Computed values

Ge$_{5}$S$_{2}$SeTe$_{2}$ [No. 12] by MACE-MPA-0 (machine-learned potential) (remark: without LO-TO splitting) → top zone-centre optical mode 175 1/cm
BaMgCdSb$_{2}$ [No. 22] by SCAN (remark: doubtful: it includes the strain energy of another functional's geometry) → energy relative to the composition-weighted average of BaMg$_{2}$Sb$_{2}$ and BaCd$_{2}$Sb$_{2}$ in their I4/mmm forms -16.14 meV atom⁻¹
In$_{3}$BAl$_{2}$Sb$_{6}$ [No. 25] by SevenNet-0 (machine-learned potential) → cell volume per atom 31 Å^3/atom
Sc3InN4 [Pmmm], +1.2% biaxial strain in the (010) plane by SCAN+rVV10 → cell volume per atom 12 Å^3/atom